First-principles data

r2SCAN predicts that a native silicon interstitial (Si_i) in 4H-SiC (4H polytype, charge 0, Cs symmetry, local vibrational mode: the 3rd highest of 4 found about its light atoms, mostly of atoms other than the defect's Si, in a phonon gap) (remark: its lab check passed, but had no case like this; further local modes may be missing) has a ²⁸Si→³⁰Si isotope shift of the harmonic frequency for the defect's Si atom of -2.1 1/cm.